Computed values

At the SevenNet-l3i5 (machine-learned potential) level, trigonal Ga₄Ni (P3₁21) (remark: without LO-TO splitting) shows a top zone-centre optical mode of 246 1/cm.

According to PET-OMat-S (machine-learned potential), Cu3S2Se (R3m) (remark: without LO-TO splitting) has a top zone-centre optical mode of 311 1/cm.

According to PBEsol+D3(BJ), rhombohedral C₄F₆ (R3̄m) (+2% biaxial strain in the (0001) plane) (remark: without LO-TO splitting) has a top zone-centre optical mode of 2340 1/cm.

At the r2SCAN level, tetragonal CaLuSSe (P4mm) (remark: without LO-TO splitting) shows a top zone-centre optical mode of 316 1/cm.

According to vdW-DF3-opt1, cubic AgCuPbY (F4̄3m) (remark: without LO-TO splitting) has a top zone-centre optical mode of 152 1/cm.

At the PET-MAD-S 1.6 (machine-learned potential) level, tetragonal Hg₂MgSTe₂ (I4̄m2) (remark: without LO-TO splitting) shows a top zone-centre optical mode of 275 1/cm.

At the PBEsol level, orthorhombic As₂NbTa (Imm2) (-1.2% biaxial strain in the (001) plane) (remark: without LO-TO splitting) shows a top zone-centre optical mode of 283 1/cm.

At the rVV10 level, triclinic C₂₀H₂₀S₂ (P1̄) (at 2 GPa) (remark: without LO-TO splitting) shows a top zone-centre optical mode of 3138 1/cm.